Calculated properties

* wurtzite gallium mononitride (space group P6_3mc), point defect Sr_Ga, charge 0, spin 1/2, about Cs symmetry, nucleus: Ga with 4 N at 1.93 to 1.95 Å, 4.61 Å from the atom with the most spin, mean of 2 alike: PBEsol on HSE06 geometries e²qQ/h for ⁶⁹Ga -4.15 MHz, integrated spin magnetization in the atom's Voronoi volume 0.004 electrons
* monoclinic gallium sesquioxide, Mg_Ga-Mg_Ga pair, charge +1, spin 3/2, on the Ga site with 6 O at a mean 2.00 Å and the Ga site with 6 O at a mean 2.00 Å, about C1 symmetry, nucleus: Ga with 4 O at 1.80 to 1.91 Å, 1.91 Å from the atom with the most spin: r2SCAN on HSE06 geometries e²qQ/h for ⁶⁹Ga 26.9 MHz, integrated spin magnetization in the atom's Voronoi volume -0.006 electrons